Computed values

formula, space group, case, method, remark, result
D019 Ti3In, P63/mmc, "Na substituting for Ti, 8.33% Na", r²SCAN, -, DOS near EF (about ±0.4 eV) 1.157 states/eV per atom
monoclinic Hf2SnSSe5, #8, "bismuth on the selenium site (site 3 of 3), sublattice concentration 1/30", MS1, doubtful: it includes the strain energy of another functional's geometry, substitution energy 1.48 eV
monoclinic SbS2, #12, "tellurium on the sulfur site (site 1 of 4), Te doping level: 12.5%", HSE06+D3, -, a-axis length 15.27 Å; lattice constant b 3.957 Å; lattice constant c 12.07 Å; mean dopant–neighbour distance over the 3 closest atoms 2.914 Å; relative change in mean atomic volume 6.097 %
cubic GdHg(110) slab, #221, t_film = 10.4 Å, HSE06, doubtful: it includes the strain energy of another functional's geometry, specific surface energy 0.91 J/m2
monoclinic Fe5Co4Ge(100) slab, #12, t_film = 5.7 Å, PBEsol, -, theoretical band gap 0.00 eV
V14WMo, Cmmm, "neutral V vacancy (site 5 of 6), 32-atom cell, from the pure elements", OFR2, doubtful: it includes the strain energy of another functional's geometry, formation enthalpy 3.10 eV
tetragonal Ru4PdSi5, #123, -, optB88-vdW, -, DOS near EF (about ±0.2 eV) 0.219 states/eV per atom
Au2Cu4Sn5Bi, P3m1, "neutral Cu vacancy (next to 3 Bi, 2 Cu and 3 Sn), 36-atom cell", PBEsol, -, DOS near EF (about ±0.4 eV) 0.359 states/eV per atom
tetragonal ZrCo2Ni4(101) slab, #139, t_film = 11.0 Å, r²SCAN, doubtful: it includes the strain energy of another functional's geometry, specific surface energy 2.38 J/m2
hexagonal Y2RhSi3, #194, -, LDA, -, DOS near EF (about ±0.4 eV) 0.329 states/eV per atom
Ca2H3F, Pmc21, -, SevenNet-l3i5+D3(BJ) (machine-learned potential), -, "speed of sound (shear waves, polycrystal) 3.353 km s⁻¹; elastic Debye temperature θD 486.8 K"
double perovskite CaHe2ZrF6, -, -, HSE12, -, theoretical band gap 9.99 eV
MgCdZn4O6, P3, "neutral Cd interstitial, 36-atom cell", PBEsol, -, theoretical largest energy gap near the Fermi level 0.460 eV; theoretical E_LUMO − E_HOMO 0.000 eV
orthorhombic ordered In0.25Ga0.75Se, #25, -, HSEsol, -, theoretical largest energy gap near the Fermi level 1.055 eV; theoretical E_LUMO − E_HOMO 1.055 eV
monoclinic Ge2Te, #11, -, rVV10, -, average volume per atom 29.2 Å³/atom
Hf2NiSi3, Fmmm, "neutral Ni vacancy, 36-atom cell", HSE06, -, DOS near EF (about ±0.4 eV) 0.203 states/eV per atom